Calculated properties

| compound | case | functional | remark | result |
|---|---|---|---|---|
| homogeneous gas reaction in which RuOF4 and Al(CH3)3 swap ligands to yield RuO(CH3)F3 and Al(CH3)2F | - | r²SCAN-D4//ωB97X-D3(BJ) (ωB97X-V for some structures) | not checked against measurements | ΔH‡(298 K) relative to separated reactants on the singlet surface -53.6 kJ/mol |
| the gas-phase reaction Al(C2H5)2(CH3O) → AlH(C2H5)(CH3O) + C2H4 | - | RPBE//PBE0-D3(BJ) | the same calculation in ωB97M-V missed its lab check on main-group barriers | activation enthalpy at 298 K (one step) 136.4 kJ/mol |
| the gas-phase silylation Pt(CH3)3Cp + Si2H6 → Pt(SiH3)(CH3)2Cp + SiH3CH3 | - | r²SCAN-D4//ωB97X-D3(BJ) | not checked against measurements; part of the path wasn't followed, so the barrier may be higher | ΔH‡(298 K) relative to separated reactants on the singlet surface 118.3 kJ/mol |
| gas-phase reaction CoCp(CO) + Si(NH2)4 → CoH(NHSi(NH2)3)Cp(CO) | second reactant: a molecular model of an amino group; surface modeled: silicon nitride | ωB97M-V//ωB97X-D3(BJ) | not checked against measurements | ΔH‡ (298 K, triplet path, vs. separated reactants) 127.6 kJ/mol |